Calculated properties

crystal & case & method & remark & switching barrier [meV per formula unit] & spontaneous polarization (half the charge switched along c) [μC/cm²] \\
\hline
o-HfO$_2$ (Pca2₁, polar) & -3% biaxially strained (001) film, homogeneous polarization reversal by polar/spacer layer interchange & r²SCAN & not checked against measurements & 92.5 & 62.0 \\